DFT results

With r²SCAN, we obtain for an O atom (bonded to 2 In and 1 Zn; 2.39 Å from the defect) at interstitial H (charge +1; as a hydroxyl; nearest metals Ga at 2.3 Å, Zn at 2.6 Å, In at 2.6 Å, Zn at 3.1 Å and Zn at 3.4 Å) in InGaZnO4 (amorphous, low density, 5.24 g/cm³) (remark: such values missed their lab check; a learned potential made the glass) a ¹⁷O NMR quadrupolar coupling parameter C_Q of 2.26 MHz and a quadrupole asymmetry parameter η of 0.86.